Simulation summary

PET-OMat-S (machine-learned potential) predicts that Ru5Rh (Cm) has an E_f of 0.00 eV per atom. r²SCAN predicts that the Fr2TaOCl5 (100) surface (I4mm) (14.2 Å thick) has a γ_surf of 0.10 J m-2.